LDA gives a (11$\bar{2}$0)-oriented SrNiAl$_{2}$ surface (space group R$\bar{3}$m) (12.5 Å film) a vacuum work function of 3.66 eV.
HSE06 gives CsGaBr4 (space group Pnma) an atomic volume of 41.0 Å³/atom.
HSE03 gives a boron substitutional on gallium (B$_{\mathrm{Ga}}$) (next to 4 N) in ordered Ga$_{2.5}$Al$_{0.5}$N$_{2}$P (space group R3) (1 in 10) a calculated largest E$_{g}$ near the Fermi energy of 1.365 eV and a calculated occupied-unoccupied gap of 1.365 eV.
HISS gives a carbon substitutional on selenium (C$_{\mathrm{Se}}$) in Zr$_{3}$Se$_{2}$ (space group I4/mmm) (10% C) a N(E) within ~0.4 eV of E$_{F}$ of 0.313 states/eV per atom.
HSE06 predicts that a (11$\bar{2}$0)-oriented SrHSBr surface (space group P6$_{3}$mc) (9.3 Å film) has a calculated band gap of 4.74 eV.
PBEsol gives a (11$\bar{2}$0)-oriented ordered Ba$_{0.5}$Ca$_{0.5}$S surface (space group P6$_{3}$/mmc) (4.2 Å film) an electron affinity χ of 1.60 eV.
r2SCAN predicts that a (010)-oriented TiNbNi surface (space group Ima2) (6.1 Å film) has a N(E) within ~0.2 eV of E$_{F}$ of 1.094 states/eV per atom.
SG4 predicts that a tellurium substitutional on sulfur (Te$_{\mathrm{S}}$) (next to 1 Ca and 3 Mo) in Chevrel phase CaMo$_{6}$S$_{8}$ (1 in 16) (remark: doubtful: it includes the strain energy of another functional's geometry) has a substitutional energy of 1.72 eV.
HSEsol gives a neutral V-on-Al antisite in Zr2VAl3 (space group R-3m) (24-atom cell) a N(E) within ~0.4 eV of E$_{F}$ of 0.634 states/eV per atom.
PBEsol gives Ti$_{3}$Ru$_{2}$Pt (space group P4/mmm) a ΔH$_{f}$ of -0.75 eV/atom.
r²SCAN-L gives CrPt$_{6}$Ga (space group P4/mmm) a N(E) within ~0.4 eV of E$_{F}$ of 0.929 states/eV per atom, a spin polarization P close to the Fermi level of 39.38 % and a largest on-site spin moment of 3.002 μB.
r2SCAN predicts that a bismuth substitutional on tellurium (Bi$_{\mathrm{Te}}$) (site 2 of 2) in Cu$_{2}$CdSnSTe$_{3}$ (space group Cm) (1 in 12) (remark: doubtful: a missing or small moment may come from starting with too little spin, or none) has a calculated occupied-unoccupied gap of 0.000 eV.